r²SCAN predicts that CuAu-ordered Ga2AsSb has an elastic constant C33 of 99.83 GPa, an elastic constant C44 of 49.10 GPa, a Poisson's ratio (Hill average) of 0.234, a Vickers hardness (empirical estimate) of 6.001 GPa, a longitudinal speed of sound in a polycrystal of 4.592 km/s and a transverse speed of sound in a polycrystal of 2.707 km/s. PBE predicts that Al2PSb (P-4m2, tetragonal) has an elastic constant C33 of 96.73 GPa, an elastic constant C44 of 45.00 GPa, a Poisson's ratio (Hill average) of 0.259, a Vickers hardness (empirical estimate) of 5.461 GPa, a longitudinal speed of sound in a polycrystal of 5.712 km/s and a transverse speed of sound in a polycrystal of 3.258 km/s.